Within scalar-relativistic CCSD(T), the Mg + Co system (two neutral atoms in free space) (lowest-energy electronic solution found, head-on encounter, energy as ECM) (remark: not checked against measurements) is found to have a distance of closest approach (at 1 eV) of 1.973 Å, a distance of closest approach (at 3 eV) of 1.734 Å, a distance of closest approach (at 100 eV) of 0.871 Å, a distance of closest approach (at 300 eV) of 0.643 Å, a distance of closest approach (at 1000 eV) of 0.430 Å and a distance of closest approach (at 3000 eV) of 0.2842 Å.

the gas-phase dissociative electron attachment e⁻ + SiH2(NiPr2) → SiH(NiPr2)⁻ + H was studied in ωB97M-V//ωB97X-D3(BJ) (remark: not checked against measurements), where its thermochemical threshold energy at 0 K equals 2.03 eV.

Within r²SCAN, wurtzite AlN with Mg on 25% of the cation sites and Ta on 12.5% of the cation sites ((0001) film at +2% biaxial strain, one quasi-random Al30Mg12Ta6N48 cell) (remark: the same calculation in HSE06 missed its lab check) is found to have a computed band gap (counting any defect levels) of 2.03 eV.

adsorbed SiF2I2 on the Si termination of C49-TiSi2(021) (indexed with a < c < b) was studied in r²SCAN+rVV10//rev-vdW-DF2 (remark: the same calculation in rev-vdW-DF2 missed its lab check), where its adsorption energy (negative if bound) equals -0.45 eV and its formation energy (against HF(g), SiH4(g), HI(g) and H2(g)) equals -4.44 eV.

ClF3 on O-terminated TiN(111), with a full O layer occupying the next N layer's sites (adsorbed as the whole molecule, 1.08 per square nanometre) was studied in vdW-DF2 (remark: not checked against measurements; an idealized termination; at best metastable, as a reacted form is lower in r2SCAN+rVV10), where its adsorption energy (negative if bound) equals -0.43 eV.

A substitutional Cr impurity at the In site (CrIn) in cubic In2O3 (at the In site with 6 O neighbors (average distance 2.19 Å), spin moment 1 μB in the +2 charge state and 2 μB in the +1 charge state) was studied in DD-r²SCAN (remark: from an extrapolated curve; such values missed their lab check), where its relaxation energy (charge +2, from the geometry of charge +1) equals 1.10 eV and its Huang Rhys factor (charge +2, from the geometry of charge +1) equals 28.

Within HSE06, H in an interstitial position (H_i) in sphalerite (ZnS) (minimum-energy geometry along the jump path) (remark: not checked against measurements) is found to have a relaxation volume (charge -1, Fermi level at the valence band top) of 3.8 Å³ and a relaxation volume (charge -1, Fermi level at the conduction band bottom) of -6.3 Å³.

Within rev-vdW-DF2, Al(Me-amd)I2 adsorption on the Al/Ni-terminated (110) surface of NiAl (Me-amd: N,N'-dimethylacetamidinate) (remark: some starts fell apart, so it may be short-lived) is found to have a Al-N bond length within the adsorbate of 2.03 Å and a longest Al-I bond length within the adsorbate of 2.78 Å.